FePd6Au (101) (space group I41/amd, no. 141) by r²SCAN -> surface formation energy 1.55 J m⁻²
SrMn2GaGe (space group I4mm), (105) surface by r²SCAN -> surface formation energy 1.14 J m⁻²
MnRhBi3 (010) (space group Cmmm, no. 65) by r2SCAN+rVV10 -> surface formation energy 0.27 J m⁻²
Bi2MoO6 (111) (space group Cmce, no. 64) by r²SCAN (remark: perhaps lowered by a distortion) -> surface formation energy 0.54 J m⁻²
La2Re3O9 (0001) (space group P-3c1, no. 165) by r²SCAN (remark: may be polar) -> surface formation energy 1.32 J m⁻²
Cr2GeB (10-12) (space group P63/mmc, no. 194) by r²SCAN -> surface formation energy 1.72 J m⁻²
CsK2P (111) (space group Fm-3m, no. 225) by r²SCAN (remark: may be polar) -> surface formation energy 0.30 J m⁻²
FeCr3TiTe6 (10-11) (space group R3, no. 146) by r²SCAN -> surface formation energy 0.53 J m⁻²
HgI2 (10-13) (space group P-3m1, no. 164) by r2SCAN+rVV10 (remark: perhaps lowered by a distortion) -> surface formation energy 0.18 J m⁻²
Mg2Fe3SbO9 (21-30) (space group P63/mcm, no. 193) by r2SCAN+U -> surface formation energy 1.34 J m⁻²
YCo4Si (110) (space group Cmmm, no. 65) by r²SCAN -> surface formation energy 1.84 J m⁻²
Mg2TiNbO5N (1-11) (space group P-1, no. 2) by r²SCAN -> surface formation energy 1.25 J m⁻²